Within r2SCAN+rVV10, P42/mnm IrO2(100) on Cmc21 ZrGeTe4(010) (remark: this method failed a lab check: work of separation) is found to have a work of separation of 0.68 J m-2.
Within r2SCAN+rVV10, cubic zinc sulfide (100)/copper tungsten sulfide (001) is found to have a work of separation of 0.46 J m-2, a minimum interfacial distance of 2.78 Å and an interface dipole potential of 1.05 eV.
C2/c Y2SiO5(10-1) on P-6m2 InSe(0001) was studied in r2SCAN+rVV10, where its work of separation equals 0.27 J m-2, its minimum interfacial distance equals 2.97 Å and its interface dipole potential equals 0.19 eV.
Within r2SCAN+rVV10, nickel subsulfide (01$\bar{1}$2)/ferroelectric orthorhombic hafnium oxide (110) (remark: this method failed a lab check: work of separation) is found to have a work of separation of 1.15 J m-2.
Within r2SCAN+rVV10, Pd$_2$B(101)/hexagonal gallium nitride (11$\bar{2}$0) (remark: this method failed a lab check: work of separation) is found to have a work of separation of 1.80 J m-2.
Within r2SCAN+rVV10, nickel(II) sulfide (11$\bar{2}$0)/Cu$_3$Sn(001) is found to have a work of separation of 1.42 J m-2, a minimum interfacial distance of 2.22 Å and a ΔΦ (NiS relative to Cu$_3$Sn) of 1.19 eV.
Sc$_5$Ge$_3$(0001)/strontium tungstate (112) was studied in r2SCAN+rVV10 (remark: this method failed a lab check: work of separation), where its work of separation equals 1.67 J m-2.
indium monoselenide (0001) (P$\bar{6}$m2)/InGaO$_3$(0001) was studied in r2SCAN+rVV10, where its work of separation equals 0.25 J m-2, its minimum interfacial distance equals 3.19 Å and its interface dipole potential equals -0.32 eV.
Within r2SCAN+rVV10, ScPt(111)/rhombohedral alumina(0001) (remark: this method failed a lab check: work of separation) is found to have a work of separation of 3.38 J m-2.
cubic boron nitride (100)/lithium orthoniobate (100) was studied in r2SCAN+rVV10, where its work of separation equals 1.90 J m-2, its minimum interfacial distance equals 1.40 Å and its interface dipole potential equals 1.56 eV.
KSmS$_2$(0001)/magnesium bromide (0001) was studied in r2SCAN+rVV10, where its work of separation equals 0.13 J m-2, its minimum interfacial distance equals 3.17 Å and its interface dipole potential equals -0.34 eV.
Within r2SCAN+rVV10, the gold(111)–molybdenum monoboride (112) interface is found to have a work of separation of 2.65 J m-2, a work of adhesion (capped at twice the metal surface energy) of 2.45 J m-2, a Young's contact angle of 0 ° and an interfacial distance of 1.99 Å.
Within r2SCAN+rVV10, fcc cobalt(100)/scandium monosulfide (100) is found to have a work of separation of 1.95 J m-2, a minimum interfacial distance of 2.21 Å and a ΔΦ (Co relative to ScS) of 1.73 eV.
silver copper sulfide (100)/TlErS$_2$(0001) was studied in r2SCAN+rVV10, where its work of separation equals 0.47 J m-2, its minimum interfacial distance equals 2.52 Å and its interface dipole potential equals 1.06 eV.
LiPd(10$\bar{1}$1)/calcium carbonate (10$\bar{1}$4) was studied in r2SCAN+rVV10 (remark: this method failed a lab check: work of separation), where its work of separation equals 0.78 J m-2.
Within r2SCAN+rVV10, Li(110) on N-ended Ti3AlN(001) (antiperovskite structure) is found to have a work of separation of 1.75 J m-2, a work of adhesion (capped at twice the metal surface energy) of 1.10 J m-2, a Young's contact angle of 0 ° and an interfacial distance of 2.05 Å.
Within r2SCAN+rVV10, HfW$_2$(100)/Cd$_2$GeAs$_4$(001) (remark: this method failed a lab check: work of separation) is found to have a work of separation of 3.37 J m-2.
Within r2SCAN+rVV10, zinc germanium phosphide (101)/lithium sulfide (110) is found to have a work of separation of 0.65 J m-2, a minimum interfacial distance of 2.30 Å and an interface dipole potential of 0.79 eV.
Zr$_3$Al$_3$C$_5$(0001)/cadmium telluride (111)B was studied in r2SCAN+rVV10 (remark: this method failed a lab check: work of separation), where its work of separation equals 1.27 J m-2.
the titanium(0001)–tin monoxide (001) interface was studied in r2SCAN+rVV10 (remark: this method failed its lab check), where its work of separation equals 1.75 J m-2, its work of adhesion (capped at twice the metal surface energy) equals 1.75 J m-2 and its Young's contact angle equals 106 °.
chromium(100)/hexagonal niobium nitride (10$\bar{1}$0) was studied in r2SCAN+rVV10, where its work of separation equals 3.25 J m-2, its minimum interfacial distance equals 2.06 Å and its ΔΦ (Cr relative to NbN) equals -1.83 eV.
gallium antimonide (110)/magnesium pyrovanadate (001) was studied in r2SCAN+rVV10, where its work of separation equals 0.20 J m-2, its minimum interfacial distance equals 1.98 Å and its interface dipole potential equals 0.01 eV.
the strontium(111)–Zr-terminated zirconium diboride (0001) interface was studied in r2SCAN+rVV10, where its work of separation equals 1.90 J m-2, its work of adhesion (capped at twice the metal surface energy) equals 0.86 J m-2, its Young's contact angle equals 0 ° and its interfacial distance equals 3.21 Å.
FeAl$_6$(001)/InGaN$_2$(010) [wurtzite (10-10)] was studied in r2SCAN+rVV10 (remark: this method failed a lab check: work of separation), where its work of separation equals 2.47 J m-2.